Calculated properties

When Mg3PCl3 (Pm-3m) is calculated with DFT-LDA, the atomic volume is 19.3 Å³ per atom. We ran PET-MAD-S 1.6 (machine-learned potential) on SrAg2SiS3Se (P1) and found that its atomic volume is 22.7 Å³ per atom.